rev-vdW-DF2//r2SCAN+rVV10 run on a-SiO2 (4.1 OH/nm²), reaction O-H* + HfCp(NMe2)3 → O-Hf(C5H5)(NMe2)2* + HNMe2 (HfCp(NMe2)3 = (cyclopentadienyl)tris(dimethylamido)hafnium) at a full inhibitor layer of methanesulfonic acid (bound by MeSO3H + OH* → CH3SO3* + H2O; 3.4 per nm²), 1.45 nm² surface unit cell (remark: not checked against measurements; a spectator ligand has slipped on or left its metal; one patch of a glass that a learned potential made; the slab has a lower form) finished: adsorbed-product state energy with respect to the isolated reactants = 0.87 eV, reaction energy to the fully separated products, referenced to the separated reactants = 1.42 eV
rev-vdW-DF2 run on the reaction cyclo[CCHCH2CHCHCHCHCH]* → cyclo[CCCH2CHCHCHCHCH]* + H* on Cu(111) finished: d(C–H) at the transition state for the bond being cleaved = 1.69 Å, ν_imag of the transition state (magnitude, slab frozen) = 1079 cm⁻¹, Q_ads^TS (Bader, net) = -0.75 e, zero-point energy contribution to the forward activation barrier = -0.18 eV
r2SCAN on r2SCAN+rVV10 geometries run on Pca2_1 HfO2 (011) slab in vacuum (12 cation layers), polarization along c, per 37 Å² cell: 3 H2O on each side, 1 H⁺ removed from the positive side and added to the negative side (remark: not checked against measurements) finished: surface energy (mean of both faces, relative to the crystal and free H2O at 0 K) = -0.16 J m-2, E − E_ref (ref.: bulk monoclinic P21/c with isolated H2O at 0 K) = 31.0 meV per cation, relative energy of the parent bulk polymorph, referenced to bulk monoclinic P21/c = 61.7 meV per cation, change in total energy per cell when the adsorbate-free film takes up H2O (negative if stabilizing) = -10.596 eV
PBEsol on r2SCAN geometries run on Ru at an Ti site in a-Ti42Si8N50, site-averaged (remark: not checked against measurements; a learned potential made the glass; some hops don't start from their lowest state; some hops differ from the host atom's; the electronic state varies in some hops; other atoms move most in some hops; sites were chosen for an easy hop of the host's atom) finished: relative activation energy for vacancy hopping vs Ti (barrier difference less binding) = 0.10 eV
DD-PBE0 on HSE06 geometries run on bixbyite In2O3, In vacancy defect (Vac_In), charge 0, spin 1/2, on the In site with 6 O at a mean 2.19 Å, about C2 symmetry, nucleus: In with 6 O at 2.11 to 2.22 Å, 4.83 Å from the atom with the most spin, mean of 2 alike finished: C_Q(¹¹⁵In) = -116 MHz, spin-up minus spin-down electron count in the atom's Voronoi cell = 0.001 electrons
LAK on r2SCAN geometries run on amorphous In-Ga-Zn-O (In:Ga:Zn = 2:2:1), Ga atom (neighbours O at 1.80, 1.81, 1.93 and 1.99 Å; nearest metal Zn at 2.96 Å; 2.63 Å from the defect) at interstitial H (charge +1; as a hydroxyl; nearest metals In at 2.6 Å, Ga at 2.6 Å, In at 2.7 Å, Ga at 2.7 Å and Ga at 3.0 Å) (remark: such values missed their lab check; a learned potential made the glass) finished: gallium-71 quadrupolar coupling C_Q = -39.8 MHz, electric field gradient asymmetry parameter = 0.30
B3LYP-D4/C-PCM run on the second intermediate in the aqueous cleavage of the Sc-N bond of Sc(OH)2(H2O)-NHSc(OH)2(H2O) (a cluster model of ScN) by HF2⁻, 3 further explicit waters, etchant at 1 mol/L, a path on which the metal first binds the new group; at this point: with the bond whole and a new group other than water on the metal finished: Sc–N distance to the leaving group = 2.249 Å
transition-state theory on r2SCAN+rVV10 (no better than guessing on published processes) run on TiN(111), with a full layer of O in the places of the next N, and H on one O in three versus amorphous HfO2 with 6.7 OH per nm², initial uptake of tetrakis(dimethylamido)hafnium after the inhibitor bis(dimethylamino)dimethylsilane (100 Pa; a layer with a one-molecule gap in each cell wherever it stays), precursor at 10 Pa (remark: this method missed its lab check on sticking probabilities; first steps on ideal surfaces, not a film's selectivity; one patch of a glass that a learned potential made; this approach missed its lab check on selectivity; uptake on HfO2 may be too high; uptake on oxidised TiN is rough) finished: lg of the uptake rate on surface-oxidised TiN relative to that on HfO2, at 150 °C = 0.0, lg of the uptake rate on surface-oxidised TiN relative to that on HfO2, at 250 °C = 0.0, lg of the uptake rate on surface-oxidised TiN relative to that on HfO2, at 350 °C = 0.0